Calculated properties

Within DFT-r2SCAN, Ge5 Si1 in No. 164 (-1% biaxial strain parallel to (0001)) is found to have a softest optical mode frequency at q = 0 (negative if unstable) of 50.09 1/cm.

Within MACE-MPA-0 (machine-learned potential), In2 Li2 S1 Se3 in No. 5 is found to have a softest optical mode frequency at q = 0 (negative if unstable) of 65.55 1/cm.